rock-salt LiF(100) on orthorhombic CuSbS$_2$(001) / r2SCAN+rVV10 / ideal work of separation (W$_{sep}$) 0.227 J m⁻² / shortest nearest-neighbour distance across the interface 3.12 Å / interface dipole potential -0.264 eV
Fm-3m KF(100) on R-3m RbNdO2(0001), fit 2 / r2SCAN+rVV10 / ideal work of separation (W$_{sep}$) 0.178 J m⁻² / shortest nearest-neighbour distance across the interface 2.88 Å / interface dipole potential 0.255 eV
trigonal CaO$_2$H$_2$(0001) on tetragonal HfO$_2$(101) / r2SCAN+rVV10 / ideal work of separation (W$_{sep}$) 0.870 J m⁻² / shortest nearest-neighbour distance across the interface 1.51 Å / interface dipole potential -2.96 eV
TiO$_2$(100) [P4$_2$/mnm] on tetragonal SnO$_2$(101) / r2SCAN+rVV10 / ideal work of separation (W$_{sep}$) 2.57 J m⁻² / shortest nearest-neighbour distance across the interface 2.00 Å / interface dipole potential 0.213 eV
monoclinic NbSb$_2$(20-1) on cubic ZnS(110) / r2SCAN+rVV10 (remark: this method failed a lab check: work of separation) / ideal work of separation (W$_{sep}$) 0.484 J m⁻²
fcc Au(110) on chalcopyrite CuAlTe$_2$(110) / r2SCAN+rVV10 (remark: this method failed a lab check: work of separation) / ideal work of separation (W$_{sep}$) 1.24 J m⁻²
Ba(110) deposited on fluorite-type CaF$_2$(111) / r2SCAN+rVV10 (remark: this method failed a lab check: a work of adhesion's change between two substrates) / separation work 0.300 J m⁻² / work of adhesion W$_{ad}$ (at most 2γ_metal) 0.301 J m⁻² / wetting angle 104 °
C2/m Ga2O3(100) on F-43m CuI(100) / r2SCAN+rVV10 / ideal work of separation (W$_{sep}$) 0.371 J m⁻² / shortest nearest-neighbour distance across the interface 2.07 Å / interface dipole potential -0.906 eV
tetragonal Ba$_3$TiS$_5$(001) on cubic SrZrO$_3$(100) / r2SCAN+rVV10 / ideal work of separation (W$_{sep}$) 0.988 J m⁻² / shortest nearest-neighbour distance across the interface 2.44 Å / interface dipole potential 1.87 eV
Fm-3m PbF2(111) on R-3m RbHoS2(0001) / r2SCAN+rVV10 / ideal work of separation (W$_{sep}$) 0.229 J m⁻² / shortest nearest-neighbour distance across the interface 3.11 Å / interface dipole potential 0.863 eV
tetragonal ZnF$_2$(110) on cubic MgSe$_2$(110), coincidence cell 4 / r2SCAN+rVV10 / ideal work of separation (W$_{sep}$) 1.29 J m⁻² / shortest nearest-neighbour distance across the interface 1.91 Å / interface dipole potential 1.10 eV
monoclinic Ta$_2$O$_5$(100) on orthorhombic LaFeO$_3$(110) / r2SCAN+rVV10 / ideal work of separation (W$_{sep}$) 1.91 J m⁻² / shortest nearest-neighbour distance across the interface 1.93 Å / interface dipole potential 2.29 eV